Computed values

Task: estimate the HISS result for C on Al's site in alpha-Al2O3 (R-3c) (net spin 0 μB at charge -1 and 1 μB at charge -2, in a metastable form at charge -1) (remark: it has rearranged away from the named sites; one charge is never the lowest (negative U)).
Answer: configuration coordinate displacement ΔQ for the -1/-2 transition 6.30 amu^½ Å and maximum ionic displacement between the -1 and -2 charge states 0.97 Å

Task: estimate the DFT-HSE06 result for the complex formed by an aluminum substitutional and a sulfur substitutional in Si (silicon) (total magnetic moment 0 μB for q = +1 and 1 μB for q = 0).
Answer: configuration coordinate displacement ΔQ for the +1/0 transition 2.13 amu^½ Å and maximum ionic displacement between the +1 and 0 charge states 0.23 Å

Task: estimate the DFT-HSE06 result for the complex formed by silicon substituting for hafnium and tungsten substituting for hafnium in monoclinic hafnium oxide (total magnetic moment 1 μB for q = -1 and 2 μB for q = -2, metastable configuration at q = -2) (remark: may be a broken-symmetry spin state).
Answer: configuration coordinate displacement ΔQ for the -1/-2 transition 1.88 amu^½ Å and maximum ionic displacement between the -1 and -2 charge states 0.13 Å

Q: What does DD-r2SCAN give for a nitrogen self-interstitial in AlN (aluminum nitride) (total magnetic moment 0 μB for q = +3 and 1 μB for q = +2)?
A: The configuration coordinate displacement ΔQ for the +3/+2 transition is 3.15 amu^½ Å and the maximum ionic displacement between the +3 and +2 charge states is 0.49 Å.

Q: What does DD-r2SCAN give for gold substituting for hafnium in ordered Hf0.5Zr0.5O2 (Pc, monoclinic) (total magnetic moment 1 μB for q = -2 and 0 μB for q = -3) (remark: it has rearranged away from the named sites)?
A: The configuration coordinate displacement ΔQ for the -2/-3 transition is 12.18 amu^½ Å and the maximum ionic displacement between the -2 and -3 charge states is 0.80 Å.